Calculated properties

crystal & symmetry & case & functional & result & lab value \\
\hline
AlB2-type lutetium diboride & - & biaxially strained by -0.5% in the (0001) plane & AM05 & density of states within about 0.2 eV of the Fermi energy 0.298 states/eV per atom; ⟨v$_F$⟩ 6.883 10⁵ m/s & - \\
D019 SnFe$_3$ & #194 & ferromagnetic & revPBE & density of states within about 0.2 eV of the Fermi energy 0.621 states/eV per atom; spin polarization around the Fermi energy -3.26 %; largest on-site spin moment 2.386 μ_B & SnFe3 (D0_19, P63/mmc): ordered moment = 2.27 μB (for Fe, 77 K) \\
MoWN$_2$ & #51 & - & LDA & density of states within about 0.2 eV of the Fermi energy 0.437 states/eV per atom & - \\
VTaN$_2$ & #123 & - & r²SCAN & density of states within about 0.2 eV of the Fermi energy 0.502 states/eV per atom; spin polarization around the Fermi energy 41.94 %; largest on-site spin moment 1.961 μ_B & - \\
HgNSe$_3$ & #12 & - & vdW-DF-cx & density of states within about 0.2 eV of the Fermi energy 0.351 states/eV per atom & - \\
Ru$_3$LaSi$_2$ & #191 & - & PBE & density of states within about 0.2 eV of the Fermi energy 0.930 states/eV per atom & - \\
NaGaSeTe & - & sheet, on the lattice of InGaSeTe & revPBE & density of states within about 0.2 eV of the Fermi energy 1.090 states/eV per atom & - \\
Si$_7$C$_3$ & #44 & at a pressure of 4 GPa & LDA & density of states within about 0.2 eV of the Fermi energy 0.203 states/eV per atom & - \\
Al$_3$Cr & #221 & lattice fixed to that of CrIr$_3$ & PBE & density of states within about 0.2 eV of the Fermi energy 0.391 states/eV per atom; ⟨v$_F$⟩ 5.448 10⁵ m/s; spin polarization around the Fermi energy -3.66 %; largest on-site spin moment 2.195 μ_B & - \\
ReTaSe$_3$Te & #156 & at a pressure of 6 GPa & LDA & density of states within about 0.2 eV of the Fermi energy 0.874 states/eV per atom & - \\
Ru$_2$NbMo & #139 & sheared by +3.6% between the [001] and [110] axes & PBE & density of states within about 0.2 eV of the Fermi energy 1.227 states/eV per atom; ⟨v$_F$⟩ 4.405 10⁵ m/s; elastic strain energy 6.911 meV/atom; shear component of the stress tensor 3.779 GPa & - \\
NiSi2 & I4/mmm & - & PBE & density of states within about 0.2 eV of the Fermi energy 0.548 states/eV per atom; ⟨v$_F$⟩ 6.246 10⁵ m/s; energy difference ΔE with respect to the fluorite structure 362.4 meV/atom & - \\